Computed values

crystal; symmetry; case; experimental value; functional; remark; result
MoFeNi2; P4/mmm; -; -; SevenNet-0 (machine-learned potential); -; formation energy 0.00 eV per atom
CsCl-type CsAu; Pm-3m; -; -; r²SCAN+D3(BJ); -; hole mass (harmonic mean over directions) 0.189 m_e
monoclinic HfVF7; No. 4; -; -; r2SCAN meta-GGA; -; largest spin moment on one atom 1.870 μB
orthorhombic WO3; No. 63; -3% strain applied along the [100] axis; -; DFT (PBEsol); doubtful; hole mass (harmonic mean over directions) 1.621 m_e
cubic PbCsI3; No. 221; -; -; PBE+D3; -; computed smallest direct gap 1.201 eV
Li4CuCoO4; P2/m; -; -; DFT (PBE); -; formation energy -1.40 eV per atom
tetragonal Ti2ZrBa3Se9; No. 99; -; -; r2SCAN meta-GGA; -; "density 5.347 g/cm³; mean distance to the nearest neighbour 2.707 Å; lattice constant a 5.118 Å; lattice constant c 15.53 Å; mean distance from the Se site to its first shell of neighbours 2.563 Å"
cubic Pd; No. 225; -; shear modulus = 43.5 GPa (fcc), Young's modulus = 112 GPa (fcc, 298 K), C11 = 227.1 GPa (fcc, 298 K), C12 = 176.1 GPa (fcc, 0 K); rSCAN; -; "density of states within about 0.2 eV of the Fermi level 2.066 states/eV per atom; mean Fermi velocity 2.924 10⁵ m/s; shear modulus (Hill average) 42.46 GPa; Young's modulus (Hill average) 118.5 GPa; elastic constant C11 218.0 GPa; elastic constant C12 173.8 GPa"